First-principles data

* TiAuZn6 (P4/mmm): r2SCAN shortest Au–Zn distance 2.70 Å, shortest Ti–Zn distance 2.70 Å, Zn–Zn nearest-neighbor distance 2.70 Å
* Ti4C2PS (P-6m2): r2SCAN 400–700 nm absorption cross section per volume of a sphere in water in the small-particle limit 15 μm²/μm³, 700–1350 nm absorption cross section per volume of a sphere in water in the small-particle limit 6.0 μm²/μm³
* Ni8Ge2As (Immm): r2SCAN As 4s electron count per atom (filled states) 1.6, centre of gravity of the occupied As 4s states with respect to the Fermi energy -12.91 eV, As 4p electron count per atom (filled states) 3.8, centre of gravity of the occupied As 4p states with respect to the Fermi energy -5.70 eV
* Mg5Rh6Sb (Immm): r2SCAN N(E_F) 0.30 per eV per atom
* ZnInGa6 (P4/mmm): r2SCAN V/N 18.5 Å^3/atom
* Tl2Ge2Se5 (C2/c): r²SCAN+rVV10 average net Bader charge per Tl atom 0.58 e, average net Bader charge per Ge atom 1.02 e, average net Bader charge per Se atom -0.64 e
* La5IrSn2 (Pbam): r2SCAN shortest La–Ir distance 2.73 Å, shortest La–Sn distance 3.32 Å
* Ba3YMo2O9 (Cm): HSE06 size of the largest magnetic moment inside any molybdenum atomic sphere 0.96 μ_B
* AgZn2F6 (P42/mnm): r2SCAN V/N 12.5 Å^3/atom
* SrCoSeO6 (C2): r²SCAN + SOC cobalt orbital moment m_orb for the [1 0 −0.58] spin direction 0.003 μ_B, orbital moment μ_L of Co for b-axis magnetisation 0.033 μ_B
* Rb5UO6 (C2/m): r2SCAN O 2p electron count per atom (filled states) 4.8, O 2p-band center vs. VBM (occupied states) -1.47 eV
* Ca2NiTe4O10Cl2 (P-1): r²SCAN+U paramagnetic Curie–Weiss temperature -0.74 K
* V2CuSb3 (P-4m2): r2SCAN Sb 5p electron count per atom (filled states) 3.5, centre of gravity of the occupied Sb 5p states with respect to the Fermi energy -3.56 eV
* Rb4NpI7 (C2/m): r²SCAN+U formation enthalpy -1.60 eV per atom
* C10H8AgCuN5O8 (P-1): r²SCAN+rVV10 shortest O–H distance 0.98 Å, shortest C–H distance 1.08 Å, shortest C–O distance 1.23 Å, shortest O–N distance 1.25 Å, shortest C–N distance 1.33 Å, shortest Cu–O distance 1.94 Å
* Sr12MgZn5 (Immm): r2SCAN Sr 4d PDOS at E_F (states/eV/Sr atom) 0.80, Zn 3d PDOS at E_F (states/eV/Zn atom) 0.004